According to PBEsol, polar orthorhombic (Pca21) Hf0.75Zr0.25O2 with Ca on 3.12% of the cation sites and compensating vacancies on 1.56% of the O sites (stress-free, one quasi-random Hf23Zr8CaO63 cell, lowest unconstrained path found for polarization reversal in 32 formula units) (remark: not checked against measurements) has a polarization reversal barrier of 48.7 meV per formula unit. At the HSE06 level, C on Si's site next to interstitial Na in alpha-quartz SiO2 (P3221) (in its lowest form at each charge) (remark: the supercell may bias an open shell's anisotropy; not checked against measurements) shows a ΔE^f (q = 0, hydrostatic, ΔV/V_0 = -1.5%) of 23 meV, a ΔE^f (q = 0, hydrostatic, ΔV/V_0 = +1.5%) of -16 meV, a ΔE_form (-2% biaxial strain, (001) plane, q = 0) of 148 meV, a ΔE_form (+2% biaxial strain, (001) plane, q = 0) of -90 meV, a ΔE_form (-1% strain, uniaxial stress ∥ [100], q = 0, most stable orientation) of 24 meV and a ΔE_form (+1% strain, uniaxial stress ∥ [100], q = 0, most stable orientation) of -48 meV.